First-principles data

When Rb3Y3TiSe8 in R-3m is calculated with r2SCAN+rVV10, the ΔE_f is -1.85 eV atom⁻¹.

We ran r²SCAN on MoNi15Zn4 in P4/mmm and found that its ΔE_f is -0.10 eV atom⁻¹.

When monoclinic RuNi4Co in C2/m, monoclinic is calculated with r²SCAN, the ΔE_f is 0.06 eV atom⁻¹.

When tetragonal Bi3Sc4Ca2O2 in I4/mmm, tetragonal is calculated with r²SCAN, the ΔE_f is -1.72 eV atom⁻¹.

We ran r2SCAN+rVV10 on trigonal Tl2Cs3Br9 in P-3m1, trigonal and found that its ΔE_f is -1.28 eV atom⁻¹.

When tetragonal Sn4InPt3Ba2 in P-4m2, tetragonal is calculated with r²SCAN, the ΔE_f is -0.78 eV atom⁻¹.

When monoclinic IrNa5O6 in C2/m, monoclinic is calculated with r²SCAN, the ΔE_f is -1.43 eV atom⁻¹.

We ran r²SCAN on hexagonal Sn4Mn6YGe2 in P6/mmm, hexagonal and found that its ΔE_f is -0.25 eV atom⁻¹.

We ran r2SCAN+rVV10 on orthorhombic Sn2NpMnS5 in Cmc2_1, orthorhombic and found that its ΔE_f is -1.03 eV atom⁻¹.

When tetragonal Ga4Zn3RhLa2 in P-4m2, tetragonal is calculated with r²SCAN, the ΔE_f is -0.61 eV atom⁻¹.

When monoclinic VHBr4 in C2/c, monoclinic is calculated with r2SCAN+U+rVV10, the ΔE_f is -0.73 eV atom⁻¹.

We ran r²SCAN on orthorhombic Pt6NiMn2 in Fmmm, orthorhombic and found that its ΔE_f is -0.42 eV atom⁻¹.

When triclinic MoP4O12 in P-1, triclinic is calculated with r2SCAN+U, the ΔE_f is -2.28 eV atom⁻¹.

When HfNbGa2 in Amm2 is calculated with r²SCAN, the ΔE_f is -0.51 eV atom⁻¹.

When tetragonal ZnCuTi in P4/nmm, tetragonal is calculated with r²SCAN, the ΔE_f is -0.13 eV atom⁻¹.

We ran r²SCAN on Mg5Pt6Sn in Cmmm and found that its ΔE_f is -0.84 eV atom⁻¹.